Computed values

amorphous Ga-Zn oxide (Ga:Zn = 1:1), Zn atom (bonded to 4 O at 1.89 to 2.05 Å) (the lower in coupling of 2 such), defect-free, quenched sample 3 / HSE06 on r2SCAN geometries (remark: such values missed their lab check; a learned potential made the glass) / ⁶⁷Zn NMR quadrupolar coupling parameter C_Q -24.1 MHz
non-crystalline Ga-Zn oxide of metal composition Ga:Zn = 1:5, Zn atom (bonded to 4 O at 1.92 to 2.08 Å), melt-quench model no. 7, without defects / r2SCAN meta-GGA (remark: such values missed their lab check; a learned potential made the glass) / ⁶⁷Zn NMR quadrupolar coupling parameter C_Q -22.0 MHz / quadrupolar asymmetry 0.71